Computed values

amorphous Ga-Zn-O with Ga:Zn = 1:1, O atom (bonded to 3 Ga and 1 Zn; to 2 Ga and 1 Zn without the defect; 3.58 Å from the defect) at an O vacancy (charge +2; the missing O was bonded to 2 Ga and 2 Zn; nearest metals Ga at 1.9 Å, Zn at 2.2 Å, Zn at 2.3 Å, Ga at 3.3 Å and Zn at 3.6 Å) by HSE06 on r2SCAN geometries (remark: such values missed their lab check; a learned potential made the glass; includes a lasting rearrangement of the glass) → ¹⁷O quadrupolar coupling constant C_Q -1.06 MHz
amorphous Ga-Zn oxide (Ga:Zn = 2:1), O atom (bonded to 2 Ga and 2 Zn; 2.47 Å from the defect) (the lower in coupling of 2 such) at an O vacancy with one H 2.5 Å away (charge -1; as H on metal; the missing O was bonded to 2 Ga and 2 Zn; the metals nearest to the vacant site are Zn at 1.6 Å, Ga at 2.1 Å, Ga at 2.2 Å, Zn at 2.4 Å and Ga at 3.6 Å) by DFT-r2SCAN (remark: such values missed their lab check; a learned potential made the glass; metals trap two of the electrons) → ¹⁷O quadrupolar coupling constant C_Q -3.11 MHz, electric-field-gradient (EFG) asymmetry η 0.39
amorphous In-Ga-Zn-O (In:Ga:Zn = 2:1:3), O atom (bonded to 4 Zn; 2.64 Å from the defect) at interstitial H (charge -1; as H on metal; nearest metals Zn at 1.7 Å, Zn at 1.8 Å, Zn at 1.9 Å, Ga at 3.5 Å and In at 3.5 Å) by LAK on r2SCAN geometries (remark: such values missed their lab check; a learned potential made the glass; usually not the lowest form at this charge; includes a lasting rearrangement of the glass) → ¹⁷O quadrupolar coupling constant C_Q 2.04 MHz
amorphous In-Ga-O with In:Ga = 2:1, O atom (bonded to 2 In and 1 Ga; to 3 In without the defect; 2.40 Å from the defect) at interstitial H (charge -1; as H on metal; nearest metals In at 1.8 Å, In at 2.0 Å, Ga at 2.7 Å, In at 3.5 Å and In at 3.6 Å) by DFT-r2SCAN (remark: such values missed their lab check; a learned potential made the glass; usually not the lowest form at this charge; includes a lasting rearrangement of the glass) → ¹⁷O quadrupolar coupling constant C_Q 5.86 MHz, electric-field-gradient (EFG) asymmetry η 0.40
amorphous In-Zn-O with In:Zn = 5:1, O atom (bonded to 3 In and 1 Zn at 2.11 to 2.23 Å), no defects, quench #6 by DFT-r2SCAN (remark: such values missed their lab check; a learned potential made the glass) → ¹⁷O quadrupolar coupling constant C_Q 3.03 MHz, electric-field-gradient (EFG) asymmetry η 0.53
amorphous In-Ga oxide (In:Ga = 3:1), O atom (bonded to 3 In and 1 Ga at 1.89 to 2.41 Å), defect-free, quenched sample 8 by DFT-r2SCAN (remark: such values missed their lab check; a learned potential made the glass) → ¹⁷O quadrupolar coupling constant C_Q -2.35 MHz, electric-field-gradient (EFG) asymmetry η 0.50
amorphous In-Ga-Zn oxide (In:Ga:Zn = 4:1:1), O atom (bonded to 3 In; 3.81 Å from the defect) at interstitial H (charge -1; as H on metal; nearest metals In at 1.8 Å, In at 2.1 Å, Zn at 3.0 Å, In at 3.1 Å and In at 3.4 Å) by LAK on r2SCAN geometries (remark: such values missed their lab check; a learned potential made the glass; usually not the lowest form at this charge) → ¹⁷O quadrupolar coupling constant C_Q 3.15 MHz
amorphous In-Zn-O with In:Zn = 1:5, O atom (bonded to 3 Zn; to 4 Zn without the defect; 3.20 Å from the defect) at an O vacancy holding one H (charge +1; as H on metal; the missing O was bonded to 4 Zn; nearest metals Zn at 1.9 Å, Zn at 2.0 Å, Zn at 2.1 Å, Zn at 2.1 Å and Zn at 3.5 Å) by DFT-r2SCAN (remark: such values missed their lab check; a learned potential made the glass) → ¹⁷O quadrupolar coupling constant C_Q 4.53 MHz, electric-field-gradient (EFG) asymmetry η 0.32